Compound & System & Functional & Remark & ⁷⁵As isotropic hfcc [MHz] & ⁷⁵As anisotropic HFCC (A∥ − A$_{iso}$)/2 [MHz] \\
\hline
GaAs & complex formed by a substitutional O impurity at the As site and a substitutional N impurity at the As site (O$_\text{As}$–N$_\text{As}$), charge 0, spin 1/2, about Cs symmetry, nucleus: As with 4 Ga at 2.45 to 2.46 Å, 6.28 Å from the atom with the most spin, mean of 2 alike & DD-PBE0 on HSE06 geometries & this charge is never the stable one; the isotropic part lacks core polarization & 38.2 & 5.25 \\